Calculated properties

Compound; Symmetry; Case; Theory; Remark; Result
ilmenite-type TiMgO3; -; -; r²SCAN; -; cv at 298 K 0.754 J/(g K)
kaliochalcite (Cu2KH3S2O10); -; -; r²SCAN; -; ΔHf -1.3 eV per atom
TlTbTe2; R-3m; at 300 K; r2SCAN+rVV10; -; "lattice thermal conductivity along the a axis within a single 100 nm grain 1.1 W/m·K; κL along b in a single 100 nm grain 1.1 W/m·K; κL along c in a single 100 nm grain 0.78 W/m·K"
Tl3AsSe3; R3m; -; r2SCAN and r2SCAN+rVV10; signs depend on the cell's orientation; "r51 5.69 pm/V; r33 4.14 pm/V; r13 4.00 pm/V; r22 0.31 pm/V"
cesium platinum hydride (Cs3PtH5); P4/mbm; -; r²SCAN; -; εs 10
SrCaS6; C2; electrons; r2SCAN + spin-orbit coupling; -; (S²σ/τ)_max at T = 300 K subject to abs(S) ≥ 100 μV/K 8.3 ×10¹⁰ W/(m K² s)
Bi2PrO4I; P4/mmm; holes; HSE; -; "Seebeck coefficient (1e+18 cm⁻³ doping, 600 K) 680 μV K⁻¹; Seebeck coefficient (1e+19 cm⁻³ doping, 600 K) 482 μV K⁻¹; Seebeck coefficient (1e+20 cm⁻³ doping, 600 K) 285 μV K⁻¹; Seebeck coefficient (1e+21 cm⁻³ doping, 600 K) 113 μV K⁻¹"
V2O5; Fdd2; electrons; HSE06 + spin-orbit coupling; -; "Seebeck coefficient (1e+18 cm⁻³ doping, 300 K) -684 μV K⁻¹; Seebeck coefficient (1e+19 cm⁻³ doping, 300 K) -486 μV K⁻¹; Seebeck coefficient (1e+20 cm⁻³ doping, 300 K) -290 μV K⁻¹; Seebeck coefficient (1e+21 cm⁻³ doping, 300 K) -116 μV K⁻¹"
cobalt titanium oxide (CoTi2O5); C2/c; -; r2SCAN+U and HSE06; -; "electronic part of the relative permittivity (εel) 5.29; vibrational part of the static dielectric constant 23.7; index of refraction 2.30; linear birefringence 0.091; below-gap reflectance 0.155; optical polarizability 12.0 Å³ per formula unit"
molybdenum nickel carbide (Mo6Ni6C); Fd-3m; -; r²SCAN; -; "mean vibrational wavenumber of the Mo sublattice 172 cm⁻¹; mean vibrational wavenumber of the Ni sublattice 234 cm⁻¹; mean vibrational wavenumber of the C sublattice 549 cm⁻¹"
Sr3Te2S; P-3m1; holes; r2SCAN + spin-orbit coupling; -; "Seebeck coefficient (1e+18 cm⁻³ doping, 300 K) 405 μV K⁻¹; Seebeck coefficient (1e+19 cm⁻³ doping, 300 K) 216 μV K⁻¹; Seebeck coefficient (1e+20 cm⁻³ doping, 300 K) 80 μV K⁻¹; Seebeck coefficient (1e+21 cm⁻³ doping, 300 K) 28 μV K⁻¹"
MgBiO2F; P4mm; holes; r2SCAN + spin-orbit coupling; -; "Seebeck coefficient (1e+18 cm⁻³ doping, 300 K) 729 μV K⁻¹; Seebeck coefficient (1e+19 cm⁻³ doping, 300 K) 531 μV K⁻¹; Seebeck coefficient (1e+20 cm⁻³ doping, 300 K) 335 μV K⁻¹; Seebeck coefficient (1e+21 cm⁻³ doping, 300 K) 157 μV K⁻¹"
silver copper tantalum telluride (Ag2CuTaTe4); P-42m; -; r2SCAN and r2SCAN+rVV10; signs depend on the cell's orientation; "r63 -0.60 pm/V; r41 -0.20 pm/V"
YbClF; P4/nmm; negative charge carriers (e⁻); r2SCAN + spin-orbit coupling; The undoped crystal's own electrons and holes change the coefficient by 10 μV/K or more up to 10¹⁹ per cm³ at 600 K and up to 10²⁰ at 900 K, and the second set's often at heavier doping and lower temperature too. Those values hang on the gap, and on giving electrons and holes the same relaxation time. r2SCAN usually makes a gap too narrow. HSE06 gives these bands a gap of 2.61 eV; "maximum power factor divided by relaxation time at 300 K 4.0 ×10¹⁰ W/(m K² s); maximum power factor divided by relaxation time at 600 K 13 ×10¹⁰ W/(m K² s); maximum power factor divided by relaxation time at 900 K 27 ×10¹⁰ W/(m K² s)"
CuNbF6; R-3; -; r²SCAN; -; "electronic part of the relative permittivity (εel) 6.19; vibrational part of the static dielectric constant 4.69; index of refraction 2.49; linear birefringence 0.178; below-gap reflectance 0.182; optical polarizability 16.6 Å³ per formula unit"
praseodymium titanium antimonide (Pr3TiSb5); P63/mcm; -; r²SCAN; -; "ωp (E ∥ a) 2.1 eV; ħω_p,c 4.7 eV"
rubidium dysprosium copper selenide (RbDy2CuSe4); Cmcm; at 300 kelvin; r2SCAN+rVV10; -; "lattice thermal conductivity along the a axis within a single 100 nm grain 2.5 W/m·K; κL along b in a single 100 nm grain 1.1 W/m·K; κL along c in a single 100 nm grain 1.2 W/m·K"
calcium zinc oxide (CaZnO2); Pnma; negative charge carriers (e⁻); HSE06 + spin-orbit coupling; -; "Seebeck coefficient (1e+18 cm⁻³ doping, 600 K) -454 μV K⁻¹; Seebeck coefficient (1e+19 cm⁻³ doping, 600 K) -260 μV K⁻¹; Seebeck coefficient (1e+20 cm⁻³ doping, 600 K) -98 μV K⁻¹"
BaGa2O4; Ama2; -; r²SCAN; without LO-TO splitting; maximum zone-center phonon frequency (no LO-TO splitting) 804 cm⁻¹
half-Heusler NiErSb; -; holes; r2SCAN + spin-orbit coupling; The undoped crystal's own electrons and holes change the coefficient by 10 μV/K or more up to 10¹⁹ per cm³ at 600 K and up to 10²⁰ at 900 K, and the second set's often at heavier doping and lower temperature too. Those values hang on the gap, and on giving electrons and holes the same relaxation time. In the DFT code and without spin-orbit coupling, HSE06 gives these bands a gap of 0.42 eV; "Seebeck coefficient (1e+18 cm⁻³ doping, 300 K) 474 μV K⁻¹; Seebeck coefficient (1e+19 cm⁻³ doping, 300 K) 282 μV K⁻¹; Seebeck coefficient (1e+20 cm⁻³ doping, 300 K) 118 μV K⁻¹; Seebeck coefficient (1e+21 cm⁻³ doping, 300 K) 32 μV K⁻¹"
C15 Co2Nb; -; at 600 kelvin; r²SCAN; -; "median mean free path of heat-carrying phonons 9.3 nm; median vg (heat carriers) 2.2 km s⁻¹; thermal-conductivity-weighted median phonon lifetime 5.1 ps"
β-SnSe; -; -; r2SCAN+rVV10; has imaginary modes; "softest phonon mode frequency (negative if unstable) -64 cm⁻¹; largest phonon frequency in the Brillouin zone 196 cm⁻¹; highest long-wavelength LO phonon frequency ωLO 195 cm⁻¹"
NdAgPb; P63mc; -; r2SCAN + spin-orbit coupling; The undoped crystal's own electrons and holes change the coefficient by 10 μV/K or more up to 10²⁰ per cm³ at 300 K, up to 10²⁰ at 600 K and up to 10²⁰ at 900 K, and the second set's often at heavier doping and lower temperature too. Those values, of which some even have their sign reversed, hang on the overlap, and on giving electrons and holes the same relaxation time. r2SCAN can close a real gap. In the DFT code and without spin-orbit coupling, HSE06 gives these bands no gap; "Seebeck coefficient at zero doping and 300 K with 1/τ(E) ∝ DOS(E) 35 μV K⁻¹; Seebeck coefficient at zero doping and 600 K with 1/τ(E) ∝ DOS(E) 54 μV K⁻¹; Seebeck coefficient at zero doping and 900 K with 1/τ(E) ∝ DOS(E) 41 μV K⁻¹"
TlFeSe2; C2/m; -; r2SCAN+rVV10; -; "r.m.s. amplitude of vibration of selenium parallel to the a axis at 298 K 0.155 angstrom; b-axis RMS displacement of Se at 298 K 0.140 angstrom; 298 K rms displacement ⟨u_c²⟩^(1/2) of selenium atoms 0.161 angstrom"
lanthanum nickel antimonide (LaNiSb); F-43m; -; r²SCAN; -; "F_vib including zero-point energy at 50 K 20 meV per atom; F_vib including zero-point energy at 100 K 14 meV per atom; F_vib including zero-point energy at 200 K -12 meV per atom; F_vib including zero-point energy at 298 K -50 meV per atom; F_vib including zero-point energy at 600 K -210 meV per atom; F_vib including zero-point energy at 1000 K -483 meV per atom"
barium titanium arsenide (BaTiAs2); Cmcm; -; r2SCAN+rVV10; "has imaginary modes; may be too low, without LO-TO splitting"; largest phonon frequency in the Brillouin zone 329 cm⁻¹
ordered CdSn0.5Ge0.5As2; I-4; at 300 kelvin; r2SCAN+rVV10; -; "wavenumber below which modes carry 50% of the heat in a polycrystal with 100 nm grains 43 cm⁻¹; wavenumber below which modes carry 90% of the heat in a polycrystal with 100 nm grains 109 cm⁻¹"
La-Rh-In compound La2Rh2In; P4/mbm; -; r²SCAN; -; "temperature coefficient of resistance (TCR) at 300 K 0.34 % per K; specific electrical resistance at 77 K 30 μΩ cm; electrical resistivity ρ at 300 K of a 8 nm wire oriented along the most favourable of the three axes 110 μΩ cm; current-weighted average electron MFP ⟨ℓ⟩ at 300 K 2.1 nm; Drude scattering time τ at 300 K 4.7 fs; electronic thermal conductivity from the Wiedemann–Franz law at 300 K 5.5 W/m·K"
rubidium dysprosium oxide (RbDyO2); R-3m; at 300 kelvin; r²SCAN; -; "lattice thermal conductivity along the a axis within a single 100 nm grain 7.5 W/m·K; κL along b in a single 100 nm grain 7.5 W/m·K; κL along c in a single 100 nm grain 3.1 W/m·K"
beta-BiAgSe2; -; -; r2SCAN + spin-orbit coupling; The undoped crystal's own electrons and holes change the coefficient by 10 μV/K or more up to 10¹⁸ per cm³ at 300 K, up to 10¹⁹ at 600 K and up to 10²⁰ at 900 K, and the second set's often at heavier doping and lower temperature too. Those values hang on the gap, and on giving electrons and holes the same relaxation time. r2SCAN usually makes a gap too narrow. HSE06 gives these bands a gap of 0.38 eV; "undoped electrical conductivity over relaxation time along the a axis at 300 K 0.049 ×10¹⁸ per Ω m s; undoped electrical conductivity over relaxation time along the a axis at 600 K 1.5 ×10¹⁸ per Ω m s; undoped electrical conductivity over relaxation time along the a axis at 900 K 5.8 ×10¹⁸ per Ω m s; intrinsic σ/τ along c at 300 K 0.024 ×10¹⁸ per Ω m s; intrinsic σ/τ along c at 600 K 0.71 ×10¹⁸ per Ω m s; intrinsic σ/τ along c at 900 K 3.1 ×10¹⁸ per Ω m s"
copper rhodium fluoride (CuRhF5); C2/c; -; r2SCAN+rVV10; "has imaginary modes; without LO-TO splitting"; maximum zone-center phonon frequency (no LO-TO splitting) 581 cm⁻¹
LiNa2K3TeO6; Cc; negative charge carriers (e⁻); HSE06 + spin-orbit coupling; -; "Seebeck coefficient (1e+18 cm⁻³ doping, 300 K) -391 μV K⁻¹; Seebeck coefficient (1e+19 cm⁻³ doping, 300 K) -202 μV K⁻¹; Seebeck coefficient (1e+20 cm⁻³ doping, 300 K) -63 μV K⁻¹"